Computed values

Calculations on a neutral O vacancy in GdSnO (P4/nmm) (24-atom cell) with GGA-PBEsol yield a DOS spin polarization near EF of -49.70 % and a maximum atom-resolved spin moment of 6.857 μ_B.

Calculations on Si substituting for Pt in L12 MnPt3 (Pm-3m) (1 in 24) with LDA (VWN) yield a DOS spin polarization near EF of 44.47 %, a net spin magnetic moment per cell of 33.6 μ_B and a maximum atom-resolved spin moment of 3.688 μ_B.